- reaction Mo((CH3)3CN)2(N(CH3)2)2(g) + 6 HCHO(g) → Mo(s) + 4 C2H2(g) + 4 HCN(g) + 6 CO(g) + 15 H2(g): RPBE//rev-vdW-DF2 (remark: this method missed its lab check, putting depositions too far uphill) reaction energy from total electronic energies 20.06 eV, reaction Gibbs energy at 200 °C with all gaseous species at partial pressures of 1 bar 2.11 eV, reaction Gibbs energy at 300 °C with all gaseous species at partial pressures of 1 bar -0.89 eV, reaction Gibbs energy at 400 °C with all gaseous species at partial pressures of 1 bar -3.92 eV